First-principles data

formula; space group; system; functional; calculated band gap [eV]; measured
scheelite ZrGeO₄; -; at 15 gigapascals; HSE06@PBE; 6.3; -
SC16 GaAs; -; -; M06-SX; 0.2; GaAs (phase not stated): band gap = 1.42 eV (approximate, undoped)
tetragonal BiSbNb₂O₈; I4̄, No. 82; -; MS-B86bl; 2.4; -
solid hydrogen peroxide (HO); -; biaxially strained by +2.4% in the (110) plane; HSE06+D3; 7.3; -
rhombohedral BAs; R3̄m, No. 166; -; HSE06; 1.0; BAs (cubic, F-43m): band gap = 1.81 eV
orthorhombic WSi₂C₃; Imm2, No. 44; -0.75% uniaxial strain parallel to [001]; HSE06; 0.0; -
hexagonal intermetallic YZnGa; P6₃mc, No. 186; at 4 gigapascals; HSE12; 0.0; -
cubic intermetallic TiV₄W; F4̄3m, No. 216; -; HSEsol; 0.0; -
rhombohedral lanthanum bismuth oxide (La₃BiO₆); R3̄, No. 148; -; DD-RSH-CAM; 4.7; -
tetragonal Rb₂Mg₂PSb; P4mm, No. 99; -; r2SCAN; 1.5; -
zincblende GaN; F4̄3m, No. 216; -; GLLB-SC; 2.9; band gap = 3.23 eV (cubic, 300 K)
monoclinic sodium tin cadmium telluride (Na₂SnCd₂Te₄); C2/m, No. 12; -; LDA; 0.4; -
trigonal Hf₂SnS₃Se₃; P3m1, No. 156; biaxially strained by +1.5% in the (0001) plane; B3LYP+SOC; 1.2; -
cubic barium zirconium lead oxide (Ba₄Zr₃PbO₁₂); Im3̄m, No. 229; uniaxial [111] strain of +1.6%, laterally clamped; PBEsol; 2.2; -
rhombohedral In₅Ga₂P₅As₂; R3m, No. 160; biaxially strained by +0.75% in the (0001) plane; HSE06; 0.9; -
Ca2ThS4; Cmmm; -; DD-RSH-CAM+SOC; 4.0; -
In2Ga3P3S3; Pmm2; -; HSE06; 2.2; -
NbWGe2Si2; P4mm; -; HSE06; 0.0; -
orthorhombic intermetallic Zr₂TiCu₂In₃; Amm2, No. 38; -; HSE03; 0.0; -
C14 Be₂W; P6₃/mmc, No. 194; -; HSE06; 0.0; -
Mg2Pt; C2/c; -; HISS; 0.0; -
trigonal Mg₂Pb₄Se₅Te; P3m1, No. 156; -; MGGAC; 1.3; -
orthorhombic scandium aluminum nitride (Sc₆AlN₇); Immm, No. 71; under biaxial strain of +1.6% in the (001) plane, other dimensions fixed; HSE06; 1.2; -
orthorhombic barium thallium oxide (Ba₂Tl₂O₅); Ima2, No. 46; biaxially strained by -1.2% in the (001) plane; B1WC; 0.0; -